Computed values

With harmonic transition-state theory on r2SCAN+rVV10//rev-vdW-DF2, we obtain for the reaction Ru(dmpd)* → Ru* + dmpd* on Ru(10-15) (dmpd: 2,4-dimethylpentadienyl) (remark: the same calculation in rev-vdW-DF2 missed its lab check on barriers; an earlier saddle may be higher) a log10 of the forward rate constant in s⁻¹ (200 °C) of 9.9, a log10 of the forward rate constant in s⁻¹ (300 °C) of 10.3, a log10 of the forward rate constant in s⁻¹ (400 °C) of 10.7 and a log10 of the backward rate constant in s⁻¹ (300 °C, per site at unit coverages) of 7.6.